First-principles data

## SiH3CHSiH3 + H⁺ dissociation channel of isolated CH2(SiH3)2⁺, parent molecule: 1,3-disilapropane
ωB97M-V//ωB97X-D3(BJ) results
remark: not checked against measurements
fragmentation energy at 0 K: 7.72 eV

## amorphous HfO2 with 6.7 OH per nm², C atom (bonded to 3 H and C; one of 2 alike) of intact adsorbed AlMe2(OiPr), coverage 0.84 per nm²
HSE06 ΔSCF on r2SCAN+rVV10 geometries results
remark: its lab check passed, but had no case like this; one small patch, and a learned potential made the glass
C 1s core-level binding energy (CLBE, from the surface's pre-adsorption vacuum level, aligned to one measured peak): 289.26 eV